Q: What does ωB97X-D3(BJ) give for gaseous PH2⁻ (singlet, anion of: phosphorus dihydride)?
A: The P-H distance (center to ligand) is 1.430 Å and the H-P-H angle is 92 degrees.

Q: What does ωB97X-D3(BJ) give for gaseous PH2(OiPr)⁺ (doublet, cation of: isopropoxyphosphine)?
A: The P-H distance (center to ligand) is 1.406 Å, the P-O distance is 1.543 Å, the H-P-H angle is 109 degrees, the smallest H-P-O angle is 106 degrees and the largest H-P-O angle is 113 degrees.

Task: estimate the ωB97X-D3(BJ) result for gaseous PH2(SiMe3) (name: (trimethylsilyl)phosphine).
Answer: P-H distance (center to ligand) 1.420 Å, P-Si distance 2.253 Å, H-P-H angle 94 degrees and H-P-Si angle 95 degrees

Q: What does ωB97X-D3(BJ) give for gaseous PH2(tBu) (name: (tert-butyl)phosphine)?
A: The P-H distance (center to ligand) is 1.421 Å, the P-C distance (center to ligand) is 1.865 Å, the C-P-H angle is 98 degrees and the H-P-H angle is 94 degrees.